DFT results

We ran LDA on Ti-doped antipolar orthorhombic Pbca HfO<sub>2</sub> with 6.25% of the cation sites occupied by Ti (polar-phase (111) in-plane lattice, ε<sub>∥</sub> = 0%, this phase in its lowest-energy epitaxial orientation, single quasirandom Hf<sub>30</sub>Ti<sub>2</sub>O<sub>64</sub> supercell) (remark: not checked against measurements) and found that its energy relative to the polar Pca21 film is -16.4 meV per formula unit.

When charge-compensated Sr-doped tetragonal ZrO<sub>2</sub> (P42/nmc) with Sr on 3.12% of cation sites and vacancies on 1.56% of O sites (polar-phase (001) in-plane lattice, ε<sub>∥</sub> = -2%, this phase in its lowest-energy epitaxial orientation, single quasirandom Zr<sub>31</sub>SrO<sub>63</sub> supercell) is calculated with LDA (remark: the same calculation in r2SCAN+rVV10 missed its lab check), the energy relative to the polar Pca21 film is -5.8 meV per formula unit.

We ran LDA on tetragonal Hf<sub>0.5</sub>Zr<sub>0.5</sub>O<sub>2</sub> (P42/nmc) (polar-phase (111) in-plane lattice, ε<sub>∥</sub> = +1%, this phase in its lowest-energy epitaxial orientation, single quasirandom Hf<sub>16</sub>Zr<sub>16</sub>O<sub>64</sub> supercell) (remark: the same calculation in r2SCAN+rVV10 missed its lab check) and found that its energy relative to the polar Pca21 film is 40.0 meV per formula unit.

When the orthorhombic antipolar polymorph of ZrO<sub>2</sub> with Pbca symmetry (polar-phase (001) in-plane lattice, ε<sub>∥</sub> = +1%, this phase in its lowest-energy epitaxial orientation) is calculated with PBEsol (remark: not checked against measurements), the energy relative to the polar Pca21 film is -13.4 meV per formula unit.

We ran r2SCAN on tetragonal (P42/nmc) HfO2 with uncompensated vacancies on 1.56% of the O sites (clamped to the polar phase's (111) plane at 0% biaxial strain, in its own lowest orientation, Hf32O63 cell) (remark: the same calculation in r2SCAN+rVV10 missed its lab check) and found that its energy relative to the polar Pca21 film is 79.4 meV per formula unit.

We ran r2SCAN on monoclinic P21/c Hf<sub>0.5</sub>Zr<sub>0.5</sub>O<sub>2</sub> with 6.25% cation-site La doping and 1.56% of O sites vacant for charge compensation (polar-phase (111) in-plane lattice, ε<sub>∥</sub> = +2%, this phase in its lowest-energy epitaxial orientation, single quasirandom Hf<sub>15</sub>Zr<sub>15</sub>La<sub>2</sub>O<sub>63</sub> supercell) (remark: not checked against measurements) and found that its energy relative to the polar Pca21 film is -5.5 meV per formula unit.

We ran r2SCAN on the monoclinic polymorph of HfO<sub>2</sub> (space group P21/c) (polar-phase (001) in-plane lattice, ε<sub>∥</sub> = -2%, this phase in its lowest-energy epitaxial orientation) (remark: not checked against measurements) and found that its energy relative to the polar Pca21 film is -52.6 meV per formula unit.

When Gd-doped antipolar orthorhombic Pbca Hf<sub>0.5</sub>Zr<sub>0.5</sub>O<sub>2</sub> with 6.25% Gd on the cation sites and 1.56% charge-compensating O vacancies on the O sites (polar-phase (111) in-plane lattice, ε<sub>∥</sub> = +1%, this phase in its lowest-energy epitaxial orientation, single quasirandom Hf<sub>15</sub>Zr<sub>15</sub>Gd<sub>2</sub>O<sub>63</sub> supercell) is calculated with LDA (remark: not checked against measurements), the energy relative to the polar Pca21 film is -11.3 meV per formula unit.

When charge-compensated Mg-doped tetragonal HfO<sub>2</sub> (P42/nmc) with Mg on 3.12% of cation sites and vacancies on 1.56% of O sites (polar-phase (111) in-plane lattice, ε<sub>∥</sub> = -2%, this phase in its lowest-energy epitaxial orientation, single quasirandom Hf<sub>31</sub>MgO<sub>63</sub> supercell) is calculated with LDA (remark: the same calculation in r2SCAN+rVV10 missed its lab check; the tetragonal cell is distorted, and is tetragonal only on average), the energy relative to the polar Pca21 film is 24.6 meV per formula unit.

We ran PBEsol on Mg-doped antipolar orthorhombic Pbca ZrO<sub>2</sub> with 3.12% Mg on the cation sites and 1.56% charge-compensating O vacancies on the O sites (polar-phase (001) in-plane lattice, ε<sub>∥</sub> = -1%, this phase in its lowest-energy epitaxial orientation, single quasirandom Zr<sub>31</sub>MgO<sub>63</sub> supercell) (remark: not checked against measurements) and found that its energy relative to the polar Pca21 film is -12.9 meV per formula unit.

We ran r2SCAN+rVV10 on polar orthorhombic (Pca21) Hf<sub>0.5</sub>Zr<sub>0.5</sub>O<sub>2</sub> with Ge on 6.25% of the cation sites (polar-phase (001) in-plane lattice, ε<sub>∥</sub> = +2%, this phase in its lowest-energy epitaxial orientation, single quasirandom Hf<sub>15</sub>Zr<sub>15</sub>Ge<sub>2</sub>O<sub>64</sub> supercell) (remark: not checked against measurements) and found that its energy relative to the polar Pca21 film is -13.2 meV per formula unit.

We ran r2SCAN+rVV10 on charge-compensated Ba-doped tetragonal HfO<sub>2</sub> (P42/nmc) with Ba on 3.12% of cation sites and vacancies on 1.56% of O sites (polar-phase (111) in-plane lattice, ε<sub>∥</sub> = -1%, this phase in its lowest-energy epitaxial orientation, single quasirandom Hf<sub>31</sub>BaO<sub>63</sub> supercell) (remark: this method missed its lab check; the tetragonal cell is distorted, and is tetragonal only on average) and found that its energy relative to the polar Pca21 film is 51.4 meV per formula unit.

We ran r2SCAN+rVV10 on non-polar orthorhombic (Pbcn) HfO2 with Ce on 6.25% of the cation sites (clamped to the polar phase's (001) plane at -1% biaxial strain, in its own lowest orientation, one quasi-random Hf30Ce2O64 cell) (remark: not checked against measurements) and found that its energy relative to the polar Pca21 film is 58.0 meV per formula unit.

We ran r2SCAN on monoclinic P21/c ZrO<sub>2</sub> with 6.25% cation-site Gd doping and 1.56% of O sites vacant for charge compensation (polar-phase (001) in-plane lattice, ε<sub>∥</sub> = -2%, this phase in its lowest-energy epitaxial orientation, single quasirandom Zr<sub>30</sub>Gd<sub>2</sub>O<sub>63</sub> supercell) (remark: not checked against measurements) and found that its energy relative to the polar Pca21 film is -22.0 meV per formula unit.

When ZrO<sub>2</sub> in the tetragonal P42/nmc phase with 6.25% germanium substitution on the cation sublattice (polar-phase (001) in-plane lattice, ε<sub>∥</sub> = +1%, this phase in its lowest-energy epitaxial orientation, single quasirandom Zr<sub>30</sub>Ge<sub>2</sub>O<sub>64</sub> supercell) is calculated with r2SCAN+rVV10 (remark: this method missed its lab check; the tetragonal cell is distorted, and is tetragonal only on average), the energy relative to the polar Pca21 film is -10.9 meV per formula unit.

When tetragonal (P42/nmc) ZrO<sub>2</sub> co-doped with 6.25 at.% Y and 6.25 at.% Nb (cation basis) (polar-phase (001) in-plane lattice, ε<sub>∥</sub> = 0%, this phase in its lowest-energy epitaxial orientation, single quasirandom Zr<sub>28</sub>Y<sub>2</sub>Nb<sub>2</sub>O<sub>64</sub> supercell) is calculated with PBEsol (remark: the same calculation in r2SCAN+rVV10 missed its lab check), the energy relative to the polar Pca21 film is 18.6 meV per formula unit.